Simulation summary

Fe7GaN8 in #216 by r²SCAN → largest principal effective mass of holes 1.54 m0, separation ΔE between the top valence band and the next lower band at the hole band edge 0.39 eV, minimum CB to CB+1 separation ΔE_min around the CBM 0.26 eV, closest approach in energy of the top valence band to the next lower band around the VBM 0.15 eV, magnitude of the exchange splitting of the conduction band edge 0.00 eV, energy separation between the VBM and the opposite-spin valence band edge 0.00 eV
AlHTe2 in #6 by r2SCAN+D4 → net magnetic moment μ 0.00 μB per atom
CIPS (copper indium thiophosphate) by r2SCAN+rVV10 → net magnetic moment μ 0.00 μB per atom
sodium tetrachlorogallate in #82 by r²SCAN → ion-clamped dielectric constant 2.48
IrSn4V in #140 by GGA-PBEsol → E_f -0.07 eV per atom
InPdY in #189 by r2SCAN with the coupling to phonons → electronic heat capacity coefficient γ_el (r2SCAN functional) 11.31 mJ/(mol K²)
CuHg2 in #123 by r2SCAN+rVV10 → net magnetic moment μ 0.00 μB per atom
CaSiB in Immm by r²SCAN → net magnetic moment μ 0.00 μB per atom
AcKS2 in #194 by r2SCAN+rVV10 → net magnetic moment μ 0.00 μB per atom
GeNb6Sb(210) surface in #200 by r²SCAN → surface energy σ 2.09 J m-2
CaF8Sr3 in #221 by HSE → calculated energy gap 8.97 eV
K2Ca(CO3)2 in R-3m by r²SCAN → static relative permittivity 6.5
CuKS2 in #63 by r²SCAN → D_calc 2.37 g/cm^3, energy relative to competing phases 64 meV atom⁻¹, E_coh 3.34 eV per atom
BiDyO3 in #161 by r²SCAN → cell volume per atom 15.8 Å³/atom
MgPt2Sr2 in #71 by r²SCAN → net magnetic moment μ 0.00 μB per atom
OsAsP in P2/m by r²SCAN → D_calc 10.29 g/cm^3, energy relative to competing phases 43 meV atom⁻¹, E_coh 5.19 eV per atom